Simulation summary

[PBE] Ca2MgNi3H9 [P-3m1] (remark: doubtful: it includes the strain energy of another functional's geometry): energy of mixing ΔE_mix (reference states: CaNiH3 and MgNiH3, both in space group R-3m) = 1.472 meV per atom